{"formula": "Ni2Pt3Co", "sg": "C2/m", "xc": "r²SCAN+rVV10", "electronic DOS in a window of about ±0.2 eV centered on the Fermi energy [states/eV per atom]": 0.899, "near-EF spin polarization [%]": -64.34, "largest single-site spin moment (m_max) [Bohr magnetons]": 2.141}
{"formula": "ZnRh5Mo4", "sg": "P4/mmm", "case": "(110) surface plane, 7.7 Å film", "xc": "DFT-PBEsol", "electronic DOS in a window of about ±0.2 eV centered on the Fermi energy [states/eV per atom]": 1.044}
{"formula": "FeVTa2", "sg": "Fm-3m", "xc": "HISS", "electronic DOS in a window of about ±0.2 eV centered on the Fermi energy [states/eV per atom]": 0.891, "Fermi-surface average of vF [10⁵ m/s]": 3.193}
{"formula": "InZn2Ba4", "sg": "R-3m", "case": "(11-20) surface plane, 8.6 Å film", "xc": "DFT-HSE06", "electronic DOS in a window of about ±0.2 eV centered on the Fermi energy [states/eV per atom]": 0.710}
{"formula": "SnGa2Au2", "sg": "P6_3/mmc", "case": "(0001) surface plane, 6.4 Å film", "xc": "HISS", "remark": "doubtful", "electronic DOS in a window of about ±0.2 eV centered on the Fermi energy [states/eV per atom]": 0.449}
{"formula": "Sr4RhAg2", "sg": "C2/m", "case": "(110) surface, 4.4 Å film", "xc": "DFT-HSE06", "electronic DOS in a window of about ±0.2 eV centered on the Fermi energy [states/eV per atom]": 0.412}
{"formula": "TaHf2VC4", "sg": "R-3m", "xc": "r²SCAN+SOC", "electronic DOS in a window of about ±0.2 eV centered on the Fermi energy [states/eV per atom]": 0.311}
{"formula": "awaruite (FeNi3)", "case": "(311) surface plane, 4.2 Å film", "xc": "DFT (LDA)", "electronic DOS in a window of about ±0.2 eV centered on the Fermi energy [states/eV per atom]": 1.088, "near-EF spin polarization [%]": -68.21, "largest single-site spin moment (m_max) [Bohr magnetons]": 3.047}
{"formula": "Au6NiPd", "sg": "I4/mmm", "case": "(100) surface plane, 8.1 Å film", "xc": "HISS", "remark": "doubtful", "electronic DOS in a window of about ±0.2 eV centered on the Fermi energy [states/eV per atom]": 0.205}
{"formula": "Pd6Cu2Ge", "sg": "P-62m", "case": "(10-10) surface, 6.3 Å film", "xc": "r²SCAN+D3(BJ)+SOC", "electronic DOS in a window of about ±0.2 eV centered on the Fermi energy [states/eV per atom]": 0.482}
{"formula": "AgScLa2", "sg": "P4mm", "case": "(110) surface plane, 15.1 Å film", "xc": "WC", "electronic DOS in a window of about ±0.2 eV centered on the Fermi energy [states/eV per atom]": 1.342}
{"formula": "Nb2Hf2CN2", "sg": "Imm2", "case": "(100) surface plane, 8.8 Å film", "xc": "HSE03", "electronic DOS in a window of about ±0.2 eV centered on the Fermi energy [states/eV per atom]": 0.347}